DFT results

With DFT (r2SCAN), we obtain for Ti2TaSn [Fm-3m] a bulk modulus of 133 GPa.

With DFT (r2SCAN), we obtain for Sc2GeSe [I4_1/amd] a bulk modulus of 82 GPa.

With DFT (r2SCAN), we obtain for PrMo2Si2C [P4/mmm] a bulk modulus of 178 GPa.

With r2SCAN+rVV10, we obtain for CuAl5Te8 [P-42m] a bulk modulus of 39 GPa.

With DFT (r2SCAN), we obtain for Ti4MoN4 [I4/m] a bulk modulus of 274 GPa.

Calculations on SiPN3 [Pmn21] with DFT (r2SCAN) yield a bulk modulus of 151 GPa.

Calculations on ilmenite-type CuVO3 [R-3] with DFT (r2SCAN) yield a bulk modulus of 168 GPa.

Calculations on CeFe2Al8 [Pbam] with DFT (r2SCAN) yield a bulk modulus of 92 GPa.

Calculations on Ca2Au10Bi3 [R3m] with r2SCAN+rVV10 yield a bulk modulus of 109 GPa.

With r2SCAN+rVV10, we obtain for Ta8Os [R-3] a bulk modulus of 226 GPa.

Calculations on CsY3Cu2Te6 [C2/m] with DFT (r2SCAN) yield a bulk modulus of 31 GPa.

With r2SCAN+rVV10, we obtain for In2TeS5 [P1] a bulk modulus of 22 GPa.

With r2SCAN+rVV10, we obtain for ZnTiNb2O8 [P2] a bulk modulus of 179 GPa.

With DFT (r2SCAN), we obtain for La2RuRh4B4 [Fmmm] a bulk modulus of 191 GPa.

Calculations on HgBeTe2 [I-42d] with r2SCAN+rVV10 yield a bulk modulus of 52 GPa.

With r2SCAN+rVV10, we obtain for BiTh3Te2 [P4/mmm] a bulk modulus of 88 GPa.

With DFT (r2SCAN), we obtain for Ba3W2O9 [R-3c] a bulk modulus of 77 GPa.

With DFT (r2SCAN), we obtain for Mg2Zn3SeS4 [I-4m2] a bulk modulus of 67 GPa.

With DFT (r2SCAN), we obtain for calcium ferrite-type CaAl2O4 [Pnma] a bulk modulus of 205 GPa.

Calculations on ZrPdSb [Pnma] with DFT (PBEsol) yield a bulk modulus of 146 GPa.

With DFT (r2SCAN), we obtain for Ti5O [C2/m] a bulk modulus of 145 GPa.

Calculations on Ca2FeNbO6 [P21/c] with DFT (r2SCAN) yield a bulk modulus of 174 GPa.

With r2SCAN+rVV10, we obtain for RbRhBi3 [I4mm] a bulk modulus of 59 GPa.

Calculations on MgV2TeO7 [P-1] with DFT (r2SCAN) yield a bulk modulus of 75 GPa.

Calculations on MoMn2B4 [Immm] with DFT (r2SCAN) yield a bulk modulus of 260 GPa.

With DFT (r2SCAN), we obtain for Pd5SnTe2 [Pbam] a bulk modulus of 101 GPa.

With DFT (r2SCAN), we obtain for Fe2Co2Ge [R-3m] a bulk modulus of 184 GPa.

With r2SCAN+rVV10, we obtain for Pb2WO5 [P2_1/c] a bulk modulus of 35 GPa.

Calculations on ScIrSb [F-43m] with DFT (r2SCAN) yield a bulk modulus of 136 GPa.

Calculations on CuInGeS4 [I-4] with DFT (r2SCAN) yield a bulk modulus of 44 GPa.

With DFT (r2SCAN), we obtain for α-BaCaAlF7 a bulk modulus of 69 GPa.

Calculations on Ag10Si4O13 [P-1] with r2SCAN+D4 yield a bulk modulus of 83 GPa.